DFT results

GeHfTe3 [Pnma, orthorhombic]; r²SCAN+rVV10; density: 6.65 g/cm³; cohesive energy: 4.23 eV/atom
rutile vanadium dioxide, non-spin-polarized; DFT-r2SCAN; density: 4.78 g/cm³; cohesive energy: 6.00 eV/atom; states at Fermi level: 0.847 per eV per atom [experiment: VO2 (C4 (rutile type), P42/mnm): density 4.65 g/cm³; VO2 (P21/c): cohesive energy 5.96 eV per atom (heats of formation)]
Ag5Mg [Cmmm, orthorhombic]; revTPSS; density: 9.25 g/cm³; states at Fermi level: 0.28 per eV per atom
NbRbS3 [Cmc21, orthorhombic]; DFT-r2SCAN; density: 3.11 g/cm³; energy above competing phases: 9 meV/atom; cohesive energy: 4.50 eV/atom
GeMoSc [P-62m, hexagonal]; DFT-r2SCAN; density: 6.76 g/cm³; energy above competing phases: 167 meV/atom; cohesive energy: 4.96 eV/atom; states at Fermi level: 0.51 per eV per atom
Co3Ga4Mn [P4/mmm, tetragonal]; DFT-r2SCAN; density: 8.69 g/cm³; energy above competing phases: 41 meV/atom; cohesive energy: 3.76 eV/atom; states at Fermi level: 0.37 per eV per atom
Cu6Zr5 [Cmmm, orthorhombic]; DFT-r2SCAN; density: 7.50 g/cm³; energy above competing phases: 53 meV/atom; cohesive energy: 4.83 eV/atom; states at Fermi level: 0.81 per eV per atom
InKTe2 [I4/mcm, tetragonal]; r²SCAN+rVV10; density: 5.01 g/cm³; energy above competing phases: -93 meV/atom; cohesive energy: 3.03 eV/atom
spinel CdS4Sc2; DFT-r2SCAN; density: 3.51 g/cm³; energy above competing phases: -21 meV/atom; cohesive energy: 4.81 eV/atom
CrGeV6 [Pm-3, cubic]; DFT-r2SCAN; density: 6.77 g/cm³; energy above competing phases: 19 meV/atom; cohesive energy: 4.59 eV/atom; states at Fermi level: 0.50 per eV per atom
O4Tl3 [Fd-3m, cubic]; DFT-r2SCAN; density: 9.97 g/cm³; energy above competing phases: 34 meV/atom; cohesive energy: 3.26 eV/atom; states at Fermi level: 0.25 per eV per atom
β-Li2TiO3 [C2/c]; DFT-r2SCAN; density: 3.46 g/cm³; energy above competing phases: -56 meV/atom; cohesive energy: 5.60 eV/atom [experiment: density 3418 kg/m³, or 3.418 g/cm³]
Bi2Pt3S2 [I213, cubic]; DFT-PBEsol; density: 11.88 g/cm³; energy above competing phases: 23 meV/atom; states at Fermi level: 0.20 per eV per atom
Ga3N4Sc [Cm, monoclinic]; DFT-r2SCAN; density: 5.29 g/cm³; energy above competing phases: 133 meV/atom; cohesive energy: 4.84 eV/atom
pyroxene-type BiGaO3; r²SCAN+rVV10; density: 7.93 g/cm³; energy above competing phases: 16 meV/atom; cohesive energy: 4.57 eV/atom
Al3B6Fe20 [Fm-3m, cubic]; DFT-r2SCAN; density: 6.84 g/cm³; energy above competing phases: 32 meV/atom; cohesive energy: 5.06 eV/atom; states at Fermi level: 0.49 per eV per atom
Fe5Ir7 [I-4m2, tetragonal]; DFT-r2SCAN; density: 16.75 g/cm³; energy above competing phases: 96 meV/atom; cohesive energy: 6.18 eV/atom; states at Fermi level: 0.85 per eV per atom
rhombohedral Bi2Se3 [R-3m]; r²SCAN+rVV10; density: 7.46 g/cm³; energy above competing phases: -73 meV/atom; cohesive energy: 3.06 eV/atom [experiment: density 7.51 g/cm³ (tetradymite), cohesive energy 2.62 eV per atom (heats of formation)]
Ti2SnO6 [P-31m]; DFT-r2SCAN; density: 5.33 g/cm³; energy above competing phases: 45 meV/atom; cohesive energy: 6.09 eV/atom
Cu22Si7 [Fm-3m, cubic]; DFT-r2SCAN; density: 7.35 g/cm³; energy above competing phases: 80 meV/atom; cohesive energy: 4.08 eV/atom; states at Fermi level: 0.27 per eV per atom
As2GaK2Na [Ibam, orthorhombic]; r²SCAN+rVV10; density: 3.32 g/cm³; energy above competing phases: -48 meV/atom; cohesive energy: 2.67 eV/atom [experiment: density 3.25 g/cm³ (X-ray density)]
GdNaO4Ti [Pbcm, orthorhombic]; r²SCAN+U; density: 5.47 g/cm³; energy above competing phases: 15 meV/atom
NdPd2Sn2 [P4/nmm, tetragonal]; DFT-r2SCAN; density: 8.89 g/cm³; energy above competing phases: -15 meV/atom; states at Fermi level: 0.48 per eV per atom
NaLuTe2 [R-3m]; r²SCAN+rVV10; density: 6.26 g/cm³; energy above competing phases: -108 meV/atom; cohesive energy: 4.17 eV/atom